Computed values

We ran transition-state theory on r2SCAN+rVV10 (no better than guessing on published processes) on the initial uptake of (cyclopentadienyl)tris(dimethylamido)hafnium after the inhibitor 2,2,6,6-tetramethyl-3,5-heptanedione (enol) (100 Pa; a layer with a one-molecule gap in each cell wherever it stays) on bare copper(111) versus amorphous SiO2, OH coverage 4.1 nm⁻² (precursor supplied at 10 Pa) (remark: this method missed its lab check on sticking probabilities; first steps on ideal surfaces, not a film's selectivity; one patch of a glass that a learned potential made; the slab has a lower form; this approach missed its lab check on selectivity; uptake on Cu(111) may be too high; uptake on SiO2 is rough) and found that its log10 of the uptake rate on Cu(111) over that on SiO2 (150 °C) is 0.0 and its log10 of the uptake rate on Cu(111) over that on SiO2 (250 °C) is 0.5.